DFT results

hexagonal Sn₃In₂Rh₆B₂ in P-62m by r2SCAN -> C11 249 GPa, C12 116 GPa, C13 91.1 GPa, C33 346 GPa, C44 69.3 GPa
monoclinic W₂Nb₃Ta₄ in C2/m by r2SCAN -> C11 285 GPa, C12 166 GPa, C13 178 GPa, C22 307 GPa, C23 173 GPa, C33 296 GPa
triclinic IrSrF₆ in P-1 by r2SCAN -> C24 6.6 GPa, C25 1.5 GPa, C26 3.8 GPa, C34 8.1 GPa, C35 2.8 GPa, C36 4.6 GPa
hexagonal IrSr₃N₃ in P6₃/m by r2SCAN -> C11 122 GPa, C12 48.2 GPa, C13 42.2 GPa, C33 155 GPa, C44 38.0 GPa
Tl-1212 Cu₂YBa₂TlO₇ by r2SCAN -> C11 226 GPa, C12 104 GPa, C13 61.7 GPa, C33 156 GPa, C44 47.0 GPa, C66 84.1 GPa
monoclinic Pt₂IrRhLa₈ in P2/m by r2SCAN -> C46 2.9 GPa
monoclinic SbBO₃ in Cc by r2SCAN+rVV10 -> C44 20.3 GPa, C55 26.7 GPa, C66 29.7 GPa, C15 -10.0 GPa, C25 -1.3 GPa, C35 2.5 GPa
trigonal Ga₂Ba₃Ge₄O₁₄ in P321 by r2SCAN -> C11 175 GPa, C12 78.9 GPa, C13 78.2 GPa, C33 177 GPa, C44 62.3 GPa, C14 -11.0 GPa
orthorhombic RhTe₅ in Cmmm by r2SCAN+rVV10 (remark: elastically unstable) -> C44 -5.9 GPa, C55 13.7 GPa, C66 23.9 GPa
orthorhombic La₂GeP in Cmcm by r2SCAN+rVV10 -> C44 25.6 GPa, C55 76.6 GPa, C66 34.2 GPa
orthorhombic Ru₂GdB₂ in Fddd by r2SCAN -> C11 259 GPa, C12 153 GPa, C13 174 GPa, C22 328 GPa, C23 103 GPa, C33 259 GPa
monoclinic RuS₃O₉ in Cc by r2SCAN -> C11 63.3 GPa, C12 21.7 GPa, C13 8.4 GPa, C22 50.3 GPa, C23 16.2 GPa, C33 65.9 GPa
Ba3Pt4As4 in Immm by r2SCAN -> C11 169 GPa, C12 51.6 GPa, C13 59.9 GPa, C22 125 GPa, C23 48.1 GPa, C33 137 GPa
VP2O7 in P21 by r2SCAN+U -> C11 185 GPa, C12 50.0 GPa, C13 48.9 GPa, C22 111 GPa, C23 73.9 GPa, C33 110 GPa
Ba2SrBi2 in Ibam by r2SCAN+rVV10 -> C11 39.7 GPa, C12 24.5 GPa, C13 14.4 GPa, C22 51.6 GPa, C23 11.3 GPa, C33 39.9 GPa
monoclinic PaCl₅ in C2/c by r2SCAN+rVV10 -> C11 15.4 GPa, C12 4.8 GPa, C13 7.4 GPa, C22 19.2 GPa, C23 7.0 GPa, C33 67.3 GPa